DFT results

When In4PdSr (space group Cmcm) is calculated with r2SCAN, the formation enthalpy is -0.6 eV/atom.